InGaZnO₄ with an amorphous structure, O atom (bonded to 2 In and 1 Ga; 2.79 Å from the defect) at an O vacancy (charge 0; the missing O was bonded to 1 In, 1 Ga and 1 Zn; nearest metals Ga at 1.7 Å, Zn at 1.8 Å, In at 2.4 Å, Zn at 3.2 Å and In at 3.4 Å) by HSE06 on r2SCAN geometries (remark: such values missed their lab check; a learned potential made the glass) => C_Q(¹⁷O) 5.10 MHz